MGGAC gives the Hf-Ta-Sn compound Hf3TaSn2 [P-3m1, no. 164] (on the lattice of Ti3TaSn2) an average DOS within approximately ±0.2 eV of the Fermi level of 0.451 states/eV per atom.
PBEsol gives the Ti-Fe-Pd compound Ti3Fe2Pd [P4/mmm, no. 123] an average DOS within approximately ±0.2 eV of the Fermi level of 0.680 states/eV per atom.
r²SCAN+D3(BJ) predicts that tantalum sulfide (TaS2) [Fmm2, no. 42] has an average DOS within approximately ±0.2 eV of the Fermi level of 0.748 states/eV per atom and a mean carrier speed at the Fermi energy of 2.696 10⁵ m/s.
r²SCAN gives zirconium molybdenum germanide (Zr2MoGe2) [P4/mbm, no. 127] (+1% biaxial strain in the (100) plane) (remark: doubtful: the k-mesh, or the interpolation on it, may be too coarse) an average DOS within approximately ±0.2 eV of the Fermi level of 0.269 states/eV per atom.
rVV10 predicts that Ta2MoSe4Te2 [P3m1] (+1.5% biaxial strain in the (0001) plane) has an average DOS within approximately ±0.2 eV of the Fermi level of 0.754 states/eV per atom, an E_strained − E_unstrained of 5.772 meV per atom and an average in-plane normal stress (+ tensile, − compressive) of 2.352 GPa.
TM gives the Ta-W compound TaW7 [C2/m, no. 12] (+1.6% uniaxial strain along [100]) an average DOS within approximately ±0.2 eV of the Fermi level of 0.368 states/eV per atom.
vdW-DF-C09 gives niobium molybdenum telluride (NbMoTe4) [Amm2, no. 38] (-1.6% uniaxial strain along [100]) an average DOS within approximately ±0.2 eV of the Fermi level of 0.641 states/eV per atom.
r²SCAN predicts that Cr7Ga3 [C2/m] (remark: doubtful) has an average DOS within approximately ±0.2 eV of the Fermi level of 0.260 states/eV per atom, a spin polarization near the Fermi level of -31.31 % and a largest on-site spin moment of 2.883 μB.
AM05 gives NbIr [P4/mmm] (+2% uniaxial strain along [001]) an average DOS within approximately ±0.2 eV of the Fermi level of 0.873 states/eV per atom, a mean carrier speed at the Fermi energy of 6.105 10⁵ m/s and a uniaxial tensile stress (negative in compression) of 5.950 GPa.
TM gives the Ba-La-Ir compound BaLa2Ir [R-3m, no. 166] (-0.5% biaxial strain in the (0001) plane) an average DOS within approximately ±0.2 eV of the Fermi level of 0.954 states/eV per atom, an E_strained − E_unstrained of 0.429 meV per atom and an average in-plane normal stress (+ tensile, − compressive) of -0.299 GPa.
vdW-DF-C09 gives SrCu2GeSb2 [P-3m1, no. 164] (-1% biaxial strain in the (0001) plane) an average DOS within approximately ±0.2 eV of the Fermi level of 0.115 states/eV per atom.
PBEsol gives the Ba-Mg-Hg compound BaMg5Hg2 [Immm, no. 71] an average DOS within approximately ±0.2 eV of the Fermi level of 0.520 states/eV per atom.
HSE06 gives zirconium ruthenium silicide (ZrRuSi) [P-62m, no. 189] (+4.5% uniaxial strain along [11-20]) an average DOS within approximately ±0.2 eV of the Fermi level of 0.307 states/eV per atom.
BLYP gives lanthanum antimonide (LaSb) [P6_3/mmc, no. 194] an average DOS within approximately ±0.2 eV of the Fermi level of 0.126 states/eV per atom and a total-energy difference E − E_P4/mmm of -245.6 meV per atom.
r²SCAN-L gives CdCuAs [I41md] (on the lattice of CaCuAs) an average DOS within approximately ±0.2 eV of the Fermi level of 0.346 states/eV per atom.
TM predicts that Mo2VSi2 [P4/mbm] has an average DOS within approximately ±0.2 eV of the Fermi level of 0.808 states/eV per atom.
N12 gives manganese iron germanide (MnFeGe2) [P4/mmm, no. 123] (-1.5% biaxial strain in the (100) plane) an average DOS within approximately ±0.2 eV of the Fermi level of 0.751 states/eV per atom, a mean carrier speed at the Fermi energy of 2.977 10⁵ m/s, a spin polarization near the Fermi level of -35.54 %, a largest on-site spin moment of 0.606 μB, an E_strained − E_unstrained of 6.754 meV per atom and an average in-plane normal stress (+ tensile, − compressive) of -5.834 GPa.
N12 gives lanthanum zinc silver silicide (LaZnAg3Si2) [Amm2, no. 38] (remark: doubtful: the k-mesh, or the interpolation on it, may be too coarse) an average DOS within approximately ±0.2 eV of the Fermi level of 0.335 states/eV per atom.
r²SCAN predicts that the Mn-Fe-Co-Ni compound MnFeCo2Ni [Fmm2, no. 42] (-2.4% biaxial strain in the (001) plane) has an average DOS within approximately ±0.2 eV of the Fermi level of 0.960 states/eV per atom, a spin polarization near the Fermi level of -13.52 % and a largest on-site spin moment of 2.520 μB.
r²SCAN predicts that B2 MnPd [Pm-3m, no. 221] (+1.2% biaxial strain in the (001) plane) (remark: not the ground state) has an average DOS within approximately ±0.2 eV of the Fermi level of 0.400 states/eV per atom, a mean carrier speed at the Fermi energy of 6.435 10⁵ m/s, a spin polarization near the Fermi level of -34.25 %, a largest on-site spin moment of 4.227 μB, an orbital contribution to the magnetic moment of the most magnetic element of 0.000 μB and an average in-plane normal stress (+ tensile, − compressive) of -1.426 GPa. In experiments on unstrained MnPd (P4/mmm), the ordered moment is 4.4 μB (for Mn, neutron diffraction).
PBEsol predicts that the Sc-Zn compound Sc2Zn [I4/mmm, no. 139] has an average DOS within approximately ±0.2 eV of the Fermi level of 1.412 states/eV per atom and a mean carrier speed at the Fermi energy of 1.845 10⁵ m/s.
LAK predicts that WNb2S4Se2 [P3m1, no. 156] (+4.5% biaxial strain in the (0001) plane) has an average DOS within approximately ±0.2 eV of the Fermi level of 0.714 states/eV per atom.
SG4 gives Hf2FeIn [P4/mmm] an average DOS within approximately ±0.2 eV of the Fermi level of 0.949 states/eV per atom, a VRH shear modulus G of 32.15 GPa, a Young's modulus (Voigt–Reuss–Hill average) of 88.99 GPa, a single-crystal elastic constant C11 of 230.8 GPa, a single-crystal elastic constant C12 of 70.03 GPa and a single-crystal elastic constant C13 of 97.05 GPa.
WC gives mercury strontium arsenide (Hg4SrAs2) [R-3m, no. 166] an average DOS within approximately ±0.2 eV of the Fermi level of 0.307 states/eV per atom.